Calculated properties

Within r²SCAN, Sc₂MgPd₅ (#55) is found to have a Sc 3d PDOS per atom integrated over occupied states of 1.7, an occupied Sc 3d band centre relative to EF of -3.35 eV, a Pd 4d PDOS per atom integrated over occupied states of 9.4 and an occupied Pd 4d band centre relative to EF of -3.84 eV.